ordered In$_{0.5}$Ga$_{0.5}$Se (I222, no. 23), +3.6% isotropic strain within the (001) plane / r2SCAN / average volume per atom 27.3 Å3/atom